When a tetragonal ZrO2(100)/orthorhombic Zn2SnO4(100) [spinel (110)] stack is calculated with r2SCAN+rVV10, the work of separation is 2.15 J/m², the shortest distance across is 1.93 Å and the interface dipole is -2.06 eV.

When a rhombohedral Ti5Al2C3(0001)/4H SiC(0001)A stack is calculated with r2SCAN+rVV10, the shortest distance across is 2.21 Å.

When RuAl(110)/ML PtTe2 is calculated with r2SCAN+rVV10, the unrelaxed work of separation is 1.87 J/m², the spacing is 2.46 Å, the work function of the contact is 4.86 eV and the change of vacuum level on adding the sheet is -0.162 eV.

When CaGeN2 [I-42d] is calculated with DFT (r2SCAN), the density is 4.43 g/cm³, the energy above competing phases is 6 meV/atom and the cohesive energy is 4.67 eV/atom.

We ran HSE06 + spin-orbit coupling on InAs/In0.3125Al0.6875As0.5625Sb0.4375 on InP(001) and found that its electron barrier from the first layer into the second is 1.12 eV, its hole barrier from the first layer into the second is -0.0571 eV, its calculated first layer's gap is 0.319 eV and its calculated second layer's gap is 1.38 eV.

When an orthorhombic AlO2H(100)/orthorhombic ScAlO3(001) stack is calculated with r2SCAN+rVV10, the work of separation is 2.33 J/m², the shortest distance across is 1.79 Å and the interface dipole is -0.00815 eV.

When I4/mmm In(101) on Pnma BaI2(001), fit 3 is calculated with r2SCAN+rVV10, the shortest distance across is 3.21 Å and the interface dipole is 0.177 eV.

We ran r2SCAN with hybrid band edges on amorphous La0.6P0.4O1.9 on GaN (remark: a learned potential made the glass; this method failed a lab check: barrier for electrons) and found that its electron barrier is 3.51 eV.